Calculated properties

We ran DFT-r2SCAN on La2RhPd3Sb4 in P-4m2 and found that its plasma frequency is 3.59 eV, its square root of the mean-square Fermi velocity is 5.17 ×10⁵ m/s, its product of resistivity and mean free path is 20.8 ×10⁻¹⁶ Ω m², its ħω_p,min is 2.78 eV, its ħω_p (max) is 3.94 eV and its figure of merit ρλ along the optimal transport axis is 17.1 ×10⁻¹⁶ Ω m².

When TiMnSb in Pnma is calculated with DFT-r2SCAN, the DOS at E_F with SOC is 0.29 per eV per atom.

We ran DFT-HSE06 on Ba3GaO5 in I4/mcm and found that its calculated VBM–CBM gap is 0.23 eV.

We ran DFT-HSE06 on CsPrW2O8 in C2/c (remark: 4f levels left out) and found that its calculated VBM–CBM gap is 5.24 eV.